Calculated properties

Ti3VN4 (space group Pm-3m) was studied in r2SCAN, where its volume equals 9 Å³ per atom.

Within r2SCAN+rVV10, BaSn2AsN (space group Pna2_1) is found to have a formation energy of -0.5 eV per atom.

Within r2SCAN+U, a (1 0 -1) slab of Sr2NiIrO6 (space group P2_1/c) is found to have a surface energy of 1.2 J/m².

Within r2SCAN, GaSi3 (space group P-3m1) is found to have a formation energy of 0.1 eV per atom.

Ti7Mn4Co4Ga (space group P-43m) was studied in r2SCAN, where its density equals 7.05 g/cm³, its energy above competing phases equals 77 meV/atom, its cohesive energy equals 4.47 eV/atom and its states at Fermi level equals 0.30 per eV per atom.

GeMo2N4 (space group R3m) was studied in r2SCAN, where its volume equals 11 Å³ per atom.

VFeAu (space group P4/nmm) was studied in PBEsol, where its largest atomic moment equals 1.92 μB, its magnetisation equals 0.00 T, its size of the spin polarisation at Fermi level equals 0.00 % and its lead of parallel spins over the best other order equals -9 meV per magnetic atom.

Ni3Fe8TeO18 (space group Pc) was studied in r2SCAN+U, where its largest atomic moment equals 3.90 μB, its magnetisation equals 0.00 T and its lead of parallel spins over the best other order equals -175 meV per magnetic atom.

Co2VO5 (space group Pnnm) was studied in r2SCAN+U, where its lead of the best altermagnetic order over the best other equals -4.4 meV per magnetic atom.

Sc2ZrSiP2S12 (space group P-1) was studied in r2SCAN+rVV10, where its volume equals 22 Å³ per atom.

Within r2SCAN, GeSi (space group P3_112) (NM calculation) is found to have a density of 3.62 g/cm³ and a cohesive energy of 4.21 eV/atom.

HfWO4 (space group P2_1/c) was studied in r2SCAN, where its formation energy equals -2.9 eV per atom.

Fe8Rh3Pd (space group Immm) was studied in r2SCAN, where its volume equals 13 Å³ per atom.

VOI (space group Pmmn) was studied in r2SCAN+rVV10, where its shear modulus equals 26 GPa and its Young's modulus equals 65 GPa.

Within r2SCAN, Cu4WO5 (space group C2) is found to have a volume of 13 Å³ per atom.

Ag4Cu5O10 (space group P-1) was studied in SCAN, where its volume equals 12 Å³ per atom.